{"compound": "Fe₄PdNi₅", "space_group": "Pmmm", "method": "DFT-LDA", "density of states N(E) averaged over approximately E_F ± 0.2 eV [states/eV per atom]": 0.763, "spin polarization P close to the Fermi level [%]": -47.19, "highest spin magnetic moment among all atomic sites [Bohr magnetons]": 2.650}
{"compound": "Sr₄Hf₂Ti₂O₁₁", "space_group": "Pm", "method": "SevenNet-0 (machine-learned potential)", "volume per atom [Å3/atom]": 14}
{"compound": "NbV₂Ir₅", "space_group": "Amm2", "method": "GGA-PBEsol", "incompressibility [GPa]": 319}
{"compound": "PdAu₄Ag₃", "system": "(100) film, t_film ≈ 10 Å, surface ∥ parent {110}_tet, Cd replacing the outermost Ag", "method": "r²SCAN", "work function [eV]": 4.6}